compound	system	functional	remark	result
bilayer of GaSe-type GaInSe2 (Se-In-Ga-Se from the bottom) on ZrSe2 midway between AbC AbbA and AbC BccB stacking	sites lettered from the bottom, anions in capitals, strained to a common lattice	DFT-LDA	not checked against measurements	energy relative to AbC AbbA stacking 26.32 meV per unit cell; vertical separation between the closest atomic planes of neighboring layers 3.028 Å; electrostatic potential of the top vacuum region relative to the bottom one 347.9 mV
a parallel bilayer of GaSe-type AlSe on ZrS2 in AbC BccB stacking	sites lettered from the bottom, anions in capitals, strained to a common lattice	r2SCAN+rVV10	not checked against measurements	energy relative to AbC AbbA stacking 10.91 meV per unit cell; vertical separation between the closest atomic planes of neighboring layers 3.255 Å; electrostatic potential of the top vacuum region relative to the bottom one 70.8 mV; rigid-layer shear (C) mode frequency 13.6 1/cm; layer-breathing mode (LBM) frequency for rigid layers 33.0 1/cm; interlayer charge transfer (electrons moved from the lower to the upper layer) -2.05 ×10¹² cm⁻²
parallel bilayer of GaSe-type InS on SnSe2 with its upper layer shifted 1/6 of the cell's long diagonal from AbC CaaC stacking	sites lettered from the bottom, anions in capitals, strained to a common lattice, AbC AbbA is at 1/3	r2SCAN+rVV10	not checked against measurements	energy relative to AbC AbbA stacking 51.20 meV per unit cell; vertical separation between the closest atomic planes of neighboring layers 3.507 Å; electrostatic potential of the top vacuum region relative to the bottom one 7.2 mV
bilayer of GaSe-type Ga2SSe (Se-Ga-Ga-S from the bottom) on ZrS2 in AbC CaaC stacking	sites lettered from the bottom, anions in capitals, strained to a common lattice	HSE06-D3(BJ) on r2SCAN+rVV10 geometries	not checked against measurements; sensitive to the layer spacing, which this method didn't relax	energy relative to AbC AbbA stacking 110.91 meV per unit cell
bilayer of GaSe-type GaInS2 (S-In-Ga-S from the bottom) on ZrS2 in AbC BccB stacking	sites lettered from the bottom, anions in capitals, strained to a common lattice	HSE06-D3(BJ) on r2SCAN+rVV10 geometries	not checked against measurements; sensitive to the layer spacing, which this method didn't relax	energy relative to AbC AbbA stacking 16.98 meV per unit cell
bilayer of GaSe-type GaInS2 (S-In-Ga-S from the bottom) on HfSe2 in AbC CaaC stacking	sites lettered from the bottom, anions in capitals, strained to a common lattice	HSE06-D3(BJ) on r2SCAN+rVV10 geometries	not checked against measurements; sensitive to the layer spacing, which this method didn't relax	energy relative to AbC AbbA stacking 119.80 meV per unit cell
bilayer of GaSe-type Ga2SeTe (Te-Ga-Ga-Se from the bottom) on SnSe2 in AbC CaaC stacking	sites lettered from the bottom, anions in capitals, strained to a common lattice	r2SCAN+rVV10	not checked against measurements; rough, as the gap is nearly or fully closed	energy relative to AbC AbbA stacking 82.01 meV per unit cell; vertical separation between the closest atomic planes of neighboring layers 4.078 Å; electrostatic potential of the top vacuum region relative to the bottom one -130.0 mV